Computed values

1. MgScInS4 (Imma), chromium at the scandium position, 1 out of 4: optB88-vdW+U net spin moment of the cell 2.999 μB, largest spin moment on one atom 3.206 μB
2. ordered Ba0.5Ca0.5Te2 (P4/nbm): N12 theoretical smallest direct gap 0.770 eV